According to PBEsol on HSE06 geometries, Mg on Si's site in β-Si3N4 (space group P63/m) (charge -1, spin 1/2, about Cs symmetry) has a sum of Mg atomic spin populations of 0.00 electrons, a sum of N atomic spin populations of 0.98 electrons and a sum of Si atomic spin populations of 0.02 electrons. At the PBEsol on HSE06 geometries level, a magnesium vacancy in MgO (magnesium oxide) (spin-1/2 center with net charge -1 and nearly C4v symmetry) (remark: HSE06, which gave the structure, may spread the hole too far) shows a sum of Mg atomic spin populations of -0.01 electrons and a sum of O atomic spin populations of 1.01 electrons.